- BiSbTe3 (P2/m), F on Te's site, an ordered alloy, on the 1e site with 2 Sb + 4 Bi neighbours at a mean 3.23 Å: DD-RSH-CAM distance from the F atom to its nearest neighbour, Bi (charge +1) 2.41 Å, displacement of the F atom from the lattice site (charge +1) 1.13 Å, distance from the F atom to its nearest neighbour, Sb (charge -1) 2.48 Å, displacement of the F atom from the lattice site (charge -1) 1.36 Å